Formula & Space group & System & Method & Debye temperature from elastic constants [K] & observed \\
\hline
Ge3Si7 & R3m & - & PET-OMAD-S (machine-learned potential) & 451.1 & - \\
Ru$_{2}$W & P$\bar{3}$m1, trigonal & - & DFT (PBE) & 326.5 & - \\
GdFeO3-type ZrBaS$_{3}$ & - & - & DFT (PBEsol) & 303.5 & - \\
ZrTe$_{2}$ & Pa$\bar{3}$, cubic & - & rVV10 & 202.4 & - \\
Zn$_{2}$CdMgTe$_{4}$ & P3m1, trigonal & - & DFT (PBE) & 185.8 & - \\
CoMoSi & F$\bar{4}$3m, cubic & - & DFT (PBEsol) & 485.1 & - \\
Y3ScIn4Ga4N12 & P3m1 & - & DFT (PBEsol) & 441.6 & - \\
SnSiO$_{4}$ & P$\bar{4}$2$_{1}$m, tetragonal & - & r2SCAN meta-GGA & 756.4 & - \\
CuAgTi$_{2}$ & P4mm, tetragonal & - & DFT (PBE) & 370.0 & - \\
BiPS$_{4}$ & I$\bar{4}$, tetragonal & - & DFT-LDA & 168.7 & - \\
NbBiSr$_{2}$O$_{6}$ & Amm2, orthorhombic & - & DFT (PBEsol) & 188.8 & - \\
fcc Ni & - & - & DFT (PBE) & 486.6 & Debye temperature 450 K (fcc) \\
K2BiSbTe4 & C2/m & - & DFT (PBEsol) & 173.5 & - \\
BaAlSn & P-6m2 & on the lattice of BaAlGe & r2SCAN meta-GGA & 297.0 & - \\
NaSbO$_{2}$ & R$\bar{3}$m, rhombohedral & - & DFT (PBEsol) & 385.3 & - \\
In$_{4}$YN$_{5}$ & I4/m, tetragonal & - & DFT (PBEsol) & 500.7 & - \\